DFT results

CoSi in #198, substrate-free layer, 1.31 nm thick, parallel to the (100) plane, 24 atomic layers, both surfaces Co/Si-terminated and cut 0.87 Å above the next Co/Si plane, T = 300 K, transport along the higher-conductivity in-plane <100> direction / PBEsol on rescaled r2SCAN geometries (remark: not checked against measurements; functionals differ widely on its moments) / G_ball/W (ΔE_F = -0.2 eV): 4.85 G₀/nm / G_ball/W (ΔE_F = -0.1 eV): 4.35 G₀/nm / G_ball/W (ΔE_F = +0.1 eV): 4.96 G₀/nm / G_ball/W (ΔE_F = +0.2 eV): 4.26 G₀/nm